Calculated properties

Fe1 Ir1 Si2 Y1 (space group I-4m2), +2% biaxial strain in the (001) plane; HISS+SOC; mean atomic volume 16 Å^3/atom
Mo2Ru3 (space group P3m1), at 4 GPa; MACE-MPA-0 (machine-learned potential); mean atomic volume 14 Å^3/atom
C1 Nb2 O2 (space group R-3m); rev-vdW-DF2; mean atomic volume 12 Å^3/atom
Cd1 Se5 Sn4 (space group I4/m), at 4.5 GPa; LAK; mean atomic volume 26 Å^3/atom